First-principles data

bare W(110), reaction C6H5S* + H2 → PhSH + H* at a full inhibitor layer of benzenethiol (bound by PhSH → C6H5S* + ½ H2; 2.0 per nm²), 1.48 nm² cell
functional: RPBE//r2SCAN+rVV10
remark: r2SCAN+rVV10 missed its lab check on layers' densities and losses
final-state energy with products adsorbed, relative to reactants at infinite separation: 1.17 eV
overall energy change of reaction from isolated reactants to isolated products: 1.61 eV
product desorption energy: 0.44 eV

amorphous HfO2 with 6.7 OH/nm², reaction Hf(NEtMe)4 → HfC12H32N4(H)* (in which the surface's O-H bond parts, with what it took from the surface in brackets; Hf(NEtMe)4 = tetrakis(ethylmethylamido)hafnium) at a full inhibitor layer of butanethiol (bound by BuSH + OH* → C4H9S* + H2O; 3.3 per nm²), 1.19 nm² surface unit cell, gas-phase pressure of 10 Pa
functional: transition-state theory on r2SCAN+rVV10
remark: not checked against measurements; from a constrained structure, not a true saddle; one patch of a glass that a learned potential made; the top may be a constrained point on the way into the layer; with estimated vibrations
common logarithm of the rate coefficient for the reverse process (per second) at 250 °C: 0.8

bare ruthenium(0001), tris(tert-butoxy)(hydroxy)silane adsorbed on a full inhibitor layer of butanethiol (bound by BuSH → C4H9S* + ½ H2; 5.7 per nm²), 1.57 nm² supercell
functional: r2SCAN+rVV10
nearest-neighbour distance from the molecule's O to inhibitor H: 2.38 Å
height of the precursor's Si relative to the undisturbed layer's topmost non-H atom: 2.7 Å
Bader net charge of the adsorbate: 0.01 e

clean (100) surface of TiN, RuO4 adsorbed on a full inhibitor layer of methanesulfonic acid (bound by MeSO3H → CH3SO3* + ½ H2; 5.6 per nm²), 1.78 nm² supercell
functional: rev-vdW-DF2//r2SCAN+rVV10
remark: not checked against measurements; its electronic state is in doubt; the adsorbed precursor is ionized, so this holds only at about one per cell
molecular ΔE_ads (negative for binding): -0.60 eV

methylated amorphous SiO2 as a model for SiOCH, with 2.8 Si–CH3 nm⁻² and 1.4 OH nm⁻², reaction [C7H17NO2Si]H* + Ru(EtCp)2 → [C7H17NO2Si]Ru(EtCp)* + EtCpH (Ru(EtCp)2 = bis(ethylcyclopentadienyl)ruthenium) at a full inhibitor layer of (3-aminopropyl)triethoxysilane (bound by APTES + H* → SiC7H18NO2* + C2H6O; 0.7 per nm²), 1.45 nm² surface unit cell, gas-phase pressure of 10 Pa
functional: transition-state theory on HSE06-D3(BJ)//r2SCAN+rVV10
remark: not checked against measurements; an unconfirmed saddle; one patch of a glass that a learned potential made; the slab may have a lower form; with estimated vibrations
Arrhenius activation energy at 250 °C, relative to the adsorbed state: 2.41 eV
log10 of the surface reaction rate constant relative to the adsorbed state, k in s⁻¹, T = 250 °C: -10.0
log10 of the reactive sticking probability at 250 °C: -21.7

bare copper(111), reaction Ru(tmm)(CO)3 → C7H5O3Ru* + H* (by C-H scission; Ru(tmm)(CO)3 = tricarbonyl(trimethylenemethane)ruthenium), 0.88 nm² supercell
functional: optB88-vdW//r2SCAN+rVV10
remark: not checked against measurements
final-state energy with products adsorbed, relative to reactants at infinite separation: 0.21 eV